Computed values

PBEsol on rescaled r²SCAN geometries predicts that an additional Cl atom in a-Ru37Ta37N26 (in one cell, at the highest saddle of the easiest endless path, with nearby atoms Ru 2.25, Ru 2.26, Ru 2.33, Ru 2.37, Ru 2.44, Ta 2.47 Å away, without zero-point energy) (remark: not checked against measurements; a site's energy may be too low, if the glass itself settled; a most stable site has a host atom moved to another place, and a lower one may have been missed; an unconverged hop may be higher; for H in metallic glasses such barriers are mostly above the measured ones; a learned potential made the glass) has a diffusion barrier of 3.35 eV.